[r2SCAN] Na2CaZn2O4 (space group C2/m), Au replacing Zn, 1 in every 6 substituted: lattice constant a = 11.14 Å, lattice constant b = 3.366 Å, lattice constant c = 8.101 Å, mean distance from the doped site to its 4 nearest neighbours = 2.289 Å, change in volume per atom = 0.789 %
[r2SCAN] Sr3Ta4O12 (space group Im-3) (remark: doubtful): density of states within about 0.4 eV of the Fermi level = 0.162 states/eV per atom
[HSE06] Ba3AlSn2O9 (space group P-3m1), neutral Al self-interstitial, 30-atom cell, μi = μi(pure element) (remark: doubtful: it includes the strain energy of another functional's geometry): formation energy = -4.35 eV
[rVV10] UIr2Si2 (space group P4/nmm), (100) face, film thickness 4.1 Å (remark: not the ground state): density of states within about 0.2 eV of the Fermi level = 0.920 states/eV per atom, spin polarisation near the Fermi level = 52.40 %, largest spin moment on one atom = 1.703 μB
[HSE06] TiZnIn2 (space group P4/mmm), Cu substituting for Zn, 1 in 8: substitution energy = -0.17 eV
[AM05] CsNaPbF6 (space group P312), neutral F vacancy, 27-atom cell: net spin moment of the cell = 1 μB, largest spin moment on one atom = 0.334 μB
[rev-vdW-DF2] ScHf3Ir12 (space group P4/mmm): density of states within about 0.4 eV of the Fermi level = 0.831 states/eV per atom
[PBEsol] Ca4Pd2N (space group I4/mmm): lowest optical phonon at the zone centre (negative if imaginary) = 61.49 cm⁻¹
[r2SCAN] Pb4SSe3 (space group P4/mmm), As replacing Se (site 2 of 2), 1 in every 12 substituted: lattice constant a = 4.315 Å, lattice constant c = 12.27 Å, mean distance from the doped site to its 6 nearest neighbours = 3.009 Å, change in volume per atom = -0.832 %
[HSE06] YPt3As (space group I4mm), (100) face, film thickness 8.0 Å (remark: doubtful: it includes the strain energy of another functional's geometry): surface energy = 1.46 J/m²
[PBEsol] orthorhombic BeSiN2 (space group Pna21), (010) surface, 5.7 Å film: surface energy = 2.52 J/m²
[r2SCAN] TiRhCu4 (space group F-43m), Sc replacing Ti, 1 in every 4 substituted: lattice constant a = 6.724 Å, mean distance from the doped site to its 16 nearest neighbours = 2.847 Å, change in volume per atom = 1.379 %
[r2SCAN] Zn5Se3Te2 (space group R3m), (11-20) surface, 6.2 Å film: surface energy = 0.36 J/m²
[r2SCAN+D3(BJ)] ZrCl (space group P-3m1), sheet, 1-layer: work function = 4.50 eV
[PBEsol] Sr2Ag2NiO2Se2 (space group I4/mmm), (100) surface, 7.9 Å film: density of states within about 0.2 eV of the Fermi level = 0.438 states/eV per atom, spin polarisation near the Fermi level = -40.97 %, largest spin moment on one atom = 0.511 μB
[r2SCAN] Pt2Ni5Ga2 (space group C2/m): lattice constant a = 11.11 Å, lattice constant b = 3.581 Å, lattice constant c = 5.842 Å, density = 12.40 g/cm³, mean distance to the nearest neighbour = 2.493 Å, β of the conventional cell = 108.5 °